Computed values

Compound  Space group  Method  Remark  net spin moment [Bohr magnetons per atom]
Co3FeS8  R-3, no. 148  r2SCAN  -  0.2
KS8Ti4  R-3m, no. 166  r2SCAN  the magnetic order is undecided  0.0
AuGeTe  P213, no. 198  r²SCAN+rVV10  -  0.0
CdGa2SnAs4  I-4  r²SCAN+rVV10  -  0.0
SSiZr  P4/nmm, no. 129  PBEsol  -  0.0
Pt4GaSi3  Pm  r2SCAN  -  0.0
Bi7Ga16MnS32  I4, no. 79  r2SCAN  the magnetic order is undecided  0.1
La3Ni3Sn4  I-43d  r2SCAN  -  0.0
GeO5Y2  C2/c, no. 15  r2SCAN  -  0.0
Sm3Pd7Ga4  C2/m  r2SCAN  4f moments left out  0.0
ordered Mg1.5Hg0.5Ag  P4/mmm, no. 123  r²SCAN+rVV10  -  0.0
MnPd14Sb  P4/mmm  r2SCAN  -  0.0
In3La7  Immm, no. 71  r²SCAN+rVV10  -  0.0
ErO9V3  C2/c, no. 15  r²SCAN+U  4f moments left out  0.0
orthorhombic CdCu2GeS4  -  r²SCANh  -  0.0
Cu7InP16  P1  r2SCAN  -  0.0
LiAg3Mn2O6  C2/m  r²SCAN+U  -  0.0
PbMg8Hg16Cd7S32  I-42m  HSEsol  -  0.0
HfNb8Mo7O32  Fmm2  r²SCAN+U  -  0.1
GeTe3Y  C2/m, no. 12  r²SCAN+rVV10  -  0.0
CaO6SnTi2  Pmn21, no. 31  PBEsol  -  0.0
K2O3Se  P-3, no. 147  r²SCAN+rVV10  -  0.0
LuMo16O48Y15  Cm, no. 8  r²SCAN+U  -  0.0
MoN2Ti  Pnma, no. 62  r2SCAN  -  0.0
GaGe3HfSc  Amm2, no. 38  r2SCAN  -  0.0
Ga6Hf3Mn2  Pmmn, no. 59  r2SCAN  -  0.0
FeZn6  C2/m, no. 12  r2SCAN  -  0.3
AsBiCa2O6  Cmc21, no. 36  r²SCAN0  -  0.0
Ag7Cd4CrS16Si4  P1, no. 1  r²SCANh  -  0.2
CuS3Y4  R-3m, no. 166  r2SCAN  -  0.0
C5HfZr5  C2/m, no. 12  r2SCAN  -  0.0
Sr3WN4  P-421c  r²SCAN+rVV10  -  0.0